formula  symmetry  case  method  remark  smallest-magnitude principal value of the ¹⁸⁹Os hyperfine tensor [MHz]  osmium-189 hyperfine tensor eigenvalue with the second-largest absolute value [MHz]  largest-magnitude principal value of the ¹⁸⁹Os hyperfine tensor [MHz]
monoclinic HfO2  P21/c  Os on Hf's site, charge +1, spin 3/2, about C1 symmetry, nucleus: Os with 6 O at 1.89 to 2.05 Å, part of the defect and with the most spin  HSE06  transition-metal guests' couplings missed their lab check; much of the isotropic part may be the PAW potential's error; the PAW potential made test molecules' isotropic parts too large; the orbital term is left out, and may be large; the isotropic part lacks core polarization; in a test radical the isotropic part was over 25% off the all-electron value  -294  -306  -314
gallium nitride  -  Os replacing Ga (Os_Ga), charge 0, spin 1/2, about Cs symmetry, nucleus: Os with 4 N at 1.98 to 2.07 Å, part of the defect and with the most spin  HSE06  transition-metal guests' couplings missed their lab check; much of the isotropic part may be the PAW potential's error; the PAW potential made test molecules' isotropic parts too large; the orbital term is left out, and may be large; the isotropic part lacks core polarization; in a test radical the isotropic part was over 25% off the all-electron value  -46.6  -113  194
bixbyite indium oxide  -  Os replacing In (Os_In), charge +2, spin 3/2, on the In site with 6 O at a mean 2.18 Å, about S6 symmetry, nucleus: Os with 6 O at 1.97 to 1.98 Å, part of the defect and with the most spin  HSE06  transition-metal guests' couplings missed their lab check; much of the isotropic part may be the PAW potential's error; the PAW potential made test molecules' isotropic parts too large; the orbital term is left out, and may be large; the isotropic part lacks core polarization; in a test radical the isotropic part was over 25% off the all-electron value  -275  -283  -283
rutile (titanium dioxide)  -  Os replacing Ti (Os_Ti), charge +1, spin 3/2, about D2h symmetry, nucleus: Os with 6 O at 1.94 to 1.96 Å, part of the defect and with the most spin  HSE06  transition-metal guests' couplings missed their lab check; much of the isotropic part may be the PAW potential's error; the PAW potential made test molecules' isotropic parts too large; the orbital term is left out, and may be large; the isotropic part lacks core polarization; in a test radical the isotropic part was over 25% off the all-electron value  -312  -314  -317